First-principles data

Formula; Space group; Functional; Remark; E_f [eV per atom]
Au3AgIn3Bi2; C2221, orthorhombic; OFR2; doubtful: it includes the strain energy of another functional's geometry; -0.10
Sc4SeTe2; R-3m, rhombohedral; SevenNet-0 (machine-learned potential); -; -1.09
Sc2BiS; R-3m, rhombohedral; SevenNet-l3i5 (machine-learned potential); -; -1.33
V2WRe2; R-3m, rhombohedral; hybrid DFT (HSE06); -; -0.35
Rb3CrS4; I-43m, cubic; SevenNet-l3i5 (machine-learned potential); -; -0.94
CuCr2IO6; R3; DFT (PBEsol); -; -1.08
MgPtAu6; I4/mmm; RPA@r2SCAN; -; -0.23
ordered NiMo0.75W0.25O4; C2, monoclinic; DFT (PBEsol); -; -1.65